1. α-Al2O3 in R-3c, Mg on Al's site next to Mg on Al's site, charge +1, spin 3/2, about C1 symmetry, nucleus: Al with 6 O at 1.83 to 2.01 Å, 1.83 Å from the atom with the most spin, mean of 2 alike: PBEsol on HSE06 geometries (remark: the ground state is unsure; the isotropic part lacks core polarization) a_iso(²⁷Al) -6.24 MHz, ²⁷Al anisotropic hyperfine constant b (A∥ = a + 2b) 0.20 MHz
2. wurtzite aluminum nitride in P6₃mc, germanium at the aluminum position complexed with silicon at the aluminum position, charge -1, spin 1/2, about Cs symmetry, nucleus: Al with 4 N at 1.87 to 1.92 Å, 2.86 Å from the atom with the most spin, mean of 2 alike: r²SCAN on HSE06 geometries (remark: this charge is never the stable one; the isotropic part lacks core polarization) a_iso(²⁷Al) -7.34 MHz, ²⁷Al anisotropic hyperfine constant b (A∥ = a + 2b) 3.12 MHz